We ran LAK with a full core hole on r2SCAN geometries on an O atom (neighbours Ga at 2.11 Å (which has 5 O), In at 2.16 Å (5 O), In at 2.18 Å (5 O), In at 2.20 Å (6 O); 3.09 Å from the defect) at an O vacancy (charge +2; the missing O was bonded to 1 Ga and 2 Zn; nearest metals Zn at 2.1 Å, Ga at 2.1 Å, Zn at 2.9 Å, In at 2.9 Å and Ga at 3.1 Å) in amorphous InGaZnO4 generated with a cooling rate of 3 K/ps (broadened by 1 eV, energy scale aligned to the experimental peak of ZnO) (remark: such values missed their lab check; a learned potential made the glass; includes a lasting rearrangement of the glass) and found that its onset energy of the oxygen K-edge NEXAFS spectrum at the 0.25 Mb level is 531.54 eV, its O K-edge XAS centroid (528–548 eV) is 538.49 eV, its energy of the 1st of 4 peaks in the oxygen K-edge X-ray absorption spectrum is 533.3 eV, its O K-edge XAS peak position (peak 2 of 4) is 539.4 eV, its O K-edge absorption peak energy (3rd of 4 peaks) is 543.2 eV and its O K-edge NEXAFS peak position (4th of 4) is 547.0 eV.
When an O atom (neighbours In at 2.07 Å (which has 5 O), In at 2.08 Å (6 O), In at 2.08 Å (5 O)) in amorphous InZnO_x (In/Zn = 2/1) (defect-free, melt-quenched sample 5, broadened by 1 eV, energy scale aligned to the experimental peak of ZnO) is calculated with r2SCAN with half a core hole (remark: such values missed their lab check; a learned potential made the glass), the onset energy of the oxygen K-edge NEXAFS spectrum at the 0.25 Mb level is 531.40 eV, the O K-edge XAS centroid (528–548 eV) is 538.50 eV, the energy of the 1st of 4 peaks in the oxygen K-edge X-ray absorption spectrum is 533.5 eV, the O K-edge XAS peak position (peak 2 of 4) is 536.6 eV, the O K-edge absorption peak energy (3rd of 4 peaks) is 539.4 eV and the O K-edge NEXAFS peak position (4th of 4) is 543.8 eV.